ωB97X-D3(BJ) gives the addition channel of the gas-phase OsO4 + HBr reaction leading to OsO3(OH)Br a Hirshfeld charge on the Os in the first reactant of 0.97 e, a H-Br distance (reacting bond in the second reactant) of 1.42 Å and a H-Br Mayer bond order (reacting bond in the second reactant) of 0.99.